Compound	Symmetry	Functional	Computed energy gap, corrected for any spin-orbit coupling, minus the depth of the self-trapped hole (STH) state measured from the VBM [eV]
Bi2S4O11	No. 9	derived from HSE06, and from the study of self-trapping (r2SCAN, with the carrier's self-interaction removed), with any spin-orbit correction	1.19